DFT results

| Compound | Case | Functional | Remark | Result |
|---|---|---|---|---|
| a-SiO$_2$ substrate with 4.1 Si-CH$_3$ sites per square nanometre | reaction Hf(MeCp)2Me(OMe) → Hf(MeCp)2(OMe)* + Me* (opening one of the surface's Si-O bonds; Hf(MeCp)2Me(OMe) = methoxo(methyl)bis(methylcyclopentadienyl)hafnium), 10 Pa gas pressure, 1.45 nm² cell | transition-state theory on r2SCAN+rVV10 | this method missed its lab check on sticking probabilities; a lower path may exist; may include the release of crowding strain; one patch of a glass that a learned potential made; the slab may have a lower form | Arrhenius activation energy for reaction from the adsorbed state (250 °C) 2.04 eV; log10 of the frequency factor for reaction of the adsorbed molecule in s⁻¹ at 250 °C 10.5; lg(k/s⁻¹) for the reaction starting from the adsorbed state, 250 °C -9.1; log10(k_−1/s⁻¹) for the reverse step at 250 °C -9.9; lg of the reactive collision probability at the surface at 250 °C -21.6 |
| amorphous Si$_3$N$_4$ surface with 4.3 NH$_2$ nm⁻² and 4.3 NH nm⁻² | reaction [C2H3O2]* + HfCp2Cl2 → Cl* + [C2H3O2]Hf(C5H5)2Cl (HfCp2Cl2 = dichlorobis(cyclopentadienyl)hafnium) at a full inhibitor layer of acetic acid (bound by AcOH + NH2* → C2H3O2* + NH3; 4.3 per nm²), less one molecule per cell,, 10 Pa gas pressure, 1.16 nm² cell | transition-state theory on r2SCAN+rVV10 | not checked against measurements; its edge-sharing tetrahedra may be unusually reactive; one patch of a glass that a learned potential made; the slab has a lower form; with estimated vibrations | Arrhenius activation energy for reaction from the adsorbed state (250 °C) 2.61 eV; log10 of the frequency factor for reaction of the adsorbed molecule in s⁻¹ at 250 °C 11.3; lg(k/s⁻¹) for the reaction starting from the adsorbed state, 250 °C -13.8; log10(k_−1/s⁻¹) for the reverse step at 250 °C -7.2; Arrhenius activation energy for desorption of the gaseous product at 250 °C 0.77 eV; log10(A$_{des}$ / s⁻¹) for the gaseous product at 250 °C 20.0 |